{"compound": "C10H4Br2N4S4", "space_group": "P21/c", "method": "HISS", "calculated smallest valence-to-conduction band gap at the same k-point [eV]": 2.047, "reciprocal of the direction-averaged inverse hole effective mass [mₑ]": 1.187}
{"compound": "SnPtS4", "space_group": "No. 115", "system": "under uniaxial strain of +1% in the [001] direction", "method": "HSE06", "calculated smallest valence-to-conduction band gap at the same k-point [eV]": 2.497, "strain energy [meV/atom]": 0.705, "uniaxial stress (+ tensile, − compressive) [GPa]": 0.655}
{"compound": "C2H6N10O2", "space_group": "P-1", "system": "+2% biaxial strain in the (001) plane, other dimensions held", "method": "optB86b-vdW", "calculated smallest valence-to-conduction band gap at the same k-point [eV]": 3.410}
{"compound": "Pb2Zn2SeTe3", "space_group": "No. 115", "system": "same cell size and shape as Cd2Zn2SeTe3", "method": "PBEsol0", "calculated smallest valence-to-conduction band gap at the same k-point [eV]": 1.731, "50th-percentile optical transition energy [eV]": 5.013}